## zinc-blende AsGa (F-43m), interstitial titanium atom, charge +1, 3 unpaired electrons
HSE06 results
Ti–Ga distance to the 4 nearest Ga neighbors: 2.62 Å
spring constant along the Ti–Ga axis for each of the 4 nearest Ga atoms: 3.7 eV/Å²
Ti–As distance to the 6 nearest As neighbors: 2.85 Å
spring constant along the Ti–As axis for each of the 6 nearest As atoms: 2.3 eV/Å²